r2SCAN run on wurtzite BeO (space group P63mc), F on O's site next to F on O's site, charge 0, atom: Be with 1 F at 1.53 Å, 2 O at 1.63 to 1.68 Å and 1 Be at 2.16 Å, 1.4 Å from the defect (remark: leaves out electrons in basins with no nucleus) finished: Be Bader charge q (ground state) = 1.62 e, Be Bader charge variation ΔQ with respect to the perfect lattice = -0.10 e
r2SCAN-D4//ωB97X-D3(BJ) run on the gas-phase ligand exchange Si(OCH3)4 + Zn(C2H5)2 → Si(CH2CH3)(OCH3)3 + Zn(C2H5)(CH3O) (remark: not checked against measurements) finished: Δ‡H at 298 K (singlet PES, referenced to separated reactants) = 65.5 kJ mol⁻¹
DD-PBE0 on HSE06 geometries run on monoclinic Ga2O3, Zn_Ga–Fe_Ga center, charge +2, spin 3, on the Ga site with 4 O at a mean 1.84 Å and the Ga site with 6 O at a mean 2.00 Å, about C1 symmetry, nucleus: O with 2 Ga at 1.90 to 2.03 Å and 1 Zn at 1.98 Å, 3.63 Å from the atom with the most spin (remark: the ground state is unsure) finished: isotropic ¹⁷O hyperfine constant A_iso = -13.0 MHz, A_dip(¹⁷O) (A∥ = A_iso + 2A_dip) = -17.8 MHz, ¹⁷O quadrupolar coupling constant C_Q = -8.84 MHz, ∫(ρ↑ − ρ↓) dV over the atom's Voronoi cell = 0.675 electrons
LAK on r2SCAN geometries run on amorphous 3:1:2 indium-gallium-zinc oxide, Zn atom (neighbours O at 2.02, 2.05, 2.06 and 2.06 Å; H at 1.74 Å; nearest metal In at 2.99 Å; 1.74 Å from the defect) at interstitial H (charge -1; as H on metal; nearest metals Zn at 1.7 Å, In at 1.8 Å, In at 2.8 Å, In at 2.8 Å and Ga at 3.4 Å) (remark: such values missed their lab check; a learned potential made the glass; usually not the lowest form at this charge) finished: C_Q(⁶⁷Zn) = 13.6 MHz, η_Q = 0.78
HSE06-D3(BJ)//r2SCAN+rVV10 run on H-covered GaP(001)-2×2, reaction GaCl3(g) + H* → GaCl2* + HCl(g) (exchange with a surface group; the molecule's Cl atom bonds to the surface group's H atom, and the rest of the molecule stays on the surface) at a surface P atom, one H on each dimer, 1.18 nm² cell (remark: not checked against measurements) finished: reactant adsorption energy (negative if bound) = -1.99 eV, net energy change from isolated reactants to isolated products = 0.17 eV, ΔE (separated reactants → adsorbed products, before desorption) = -0.26 eV, energy of desorption of the volatile reaction product = 0.43 eV
PBEsol ΔSCF on r2SCAN+rVV10 geometries run on clean α-Al2O3(1-102), C atom (bonded to 3 H and O) of intact adsorbed MeOH, coverage 0.82 per nm² (remark: not checked against measurements) finished: binding-energy shift of the C 1s XPS peak relative to C attached to 3 H and one O in gaseous methyl alcohol = -0.51 eV
r2SCAN run on amorphous 4:1:1 indium-gallium-zinc oxide, O atom (bonded to 2 In and 1 Ga; 3.72 Å from the defect) at an O vacancy holding two H (charge +2; as one H on metal and a hydroxyl; the missing O was bonded to 3 In; nearest metals In at 2.1 Å, In at 2.1 Å, In at 2.2 Å, In at 3.0 Å and In at 3.5 Å) (remark: such values missed their lab check; a learned potential made the glass; the structure isn't a minimum in HSE06) finished: ¹⁷O quadrupole coupling C_Q (eQV_zz/h) = 4.86 MHz, η_Q = 0.52
RPBE at r2SCAN's lattice run on zinc-blende BN, H_i–Mg_B center, charge 0, nearly C3v symmetry finished: H–N bond length at the defect = 1.000 Å, d(H···N) from the defect H to the closest acceptor it faces = 1.704 Å